Calculated properties

According to r2SCAN+U, NiPdF5 (space group #2) has a nickel 3d occupation number per atom of 8.1, a Ni 3d-band center vs. VBM (occupied states) of -2.70 eV, a palladium 4d occupation number per atom of 7.9, a Pd 4d-band center vs. VBM (occupied states) of -2.83 eV, a fluorine 2p occupation number per atom of 5.6 and a F 2p-band center vs. VBM (occupied states) of -3.95 eV. At the r2SCAN + SOC level, ordered Mg0.75Cd0.25O (space group #47) shows a r2SCAN-calculated gap including spin-orbit effects of 2.57 eV. According to r2SCAN+U, Ba2Mg2MnF10 (space group C2/m) has a single-crystal elastic constant C44 of 33.8 GPa, a single-crystal elastic constant C55 of 17.8 GPa, a single-crystal elastic constant C66 of 38.2 GPa, a single-crystal elastic constant C15 of -4.1 GPa, a single-crystal elastic constant C25 of 2.6 GPa and a single-crystal elastic constant C35 of 9.4 GPa. At the r2SCAN+rVV10 shifted to the HSE06 gap level, LaAsO3 (space group #166) shows a n_∞ of 1.86, an electronic dielectric constant of 3.47, an index of refraction at 589 nm of 1.90, an optical birefringence (λ → ∞) of 0.051, a Δn at 589 nm of 0.056 and a V_d of 33. According to r²SCAN, YRhIr2B2 (space group Cmmm) has a L* (CIELAB colour) of 79, an a* (CIELAB colour) of 1, a b* value of 7 and a metric chroma C*_ab of 7. At the r²SCAN level, ZrCd (space group #129) shows an average volume per atom of 22 Å3/atom. At the r2SCAN+rVV10 shifted to the HSE06 gap level, C12H18N2O2 (space group #15) shows a n (E ∥ b, λ = 589 nm) of 1.59, a refractive index at 589 nm at 54° to the c axis of 1.80 and a n(589 nm) at 24° from the a axis of 1.84. At the r2SCAN+rVV10 level, ZnHCl (space group #14) shows a formation energy of -0.7 eV atom⁻¹. According to r²SCAN, La5Fe3Al2 (space group #199) has a DOS at E_F of 0.78 per eV per atom. At the r²SCAN level, Lu2CoGa8 (space group P4/mmm) shows an optical absorption per unit volume of a small spherical particle in water between 400 and 700 nm of 10 μm²/μm³ and an optical absorption per unit volume of a small spherical particle in water between 700 and 1350 nm of 3.9 μm²/μm³. At the HSE06 level, Sr2AcAlO5 (space group #140) shows a theoretical minimum direct band gap of 5.80 eV, a theoretical band gap with SOC of 5.74 eV and a theoretical direct gap E_g,dir with spin-orbit coupling included of 5.79 eV. At the r²SCAN level, Ca2Ce3PuN6 (space group #12) shows a formation energy of -1.6 eV atom⁻¹.